Simulation summary

* (001) cubic sodium selenoantimonate surface, 18.5 Å film: r²SCAN+D4 calculated Eg 1.4 eV
* Ga5AlSb6 (Cm): PBE+D3(BJ) calculated Eg 0.0 eV
* (110) thortveitite-type indium germanate surface, 10.6 Å film: HSE06 calculated Eg 3.2 eV; vs measured: bulk In2Ge2O7 (C2/m): band gap 4.43 eV
* (11-20) RuPt surface (P-6m2), 5.5 Å film: r²SCAN+rVV10 calculated Eg 0.0 eV
* β-Sn3N4 (P63/m), (0001) surface, 6.9 Å film: PBEsol calculated Eg 0.2 eV; vs measured: bulk Sn3N4 (γ, spinel, Fd-3m): band gap 1.55 eV
* AlGaZnO4 (Imma): PBE+U calculated Eg 3.2 eV
* indium monosulfide (InS) (P63/mmc), freestanding sheet, 4 layers: LDA calculated Eg 0.9 eV; vs measured: bulk InS (orthorhombic, Pnnm): band gap 1.9 eV
* (010) Ta2VC3 surface (C2/c), 13.9 Å film: PBE calculated Eg 0.0 eV
* silicon (Si) (C2/m), (001) surface, 20.4 Å film, hydrogen-capped: HSE06@PBE calculated Eg 1.2 eV; vs measured: bulk Si (crystalline, Fd-3m): band gap 1.1 eV
* InGaNSb (Cm): r²SCAN+rVV10+SOC calculated Eg 0.0 eV
* (001) B1 zirconium nitride surface, 11.5 Å film: revPBE calculated Eg 0.0 eV; vs measured: bulk ZrN (NaCl type, Fm-3m): band gap 0 eV (a metal, no gap)
* (100) NaAu2CdGe2 surface (Imm2), 4.3 Å film: PBE calculated Eg 0.0 eV
* Cs2PtF6 (Fm-3m): r2SCAN calculated Eg 3.3 eV
* Sn3H, freestanding sheet, with F for the outermost H: PBEsol calculated Eg 0.0 eV
* Ga6Te3Se2S, freestanding sheet: HSE03 calculated Eg 1.7 eV
* SnCSi22 (Amm2): AM05 calculated Eg 0.3 eV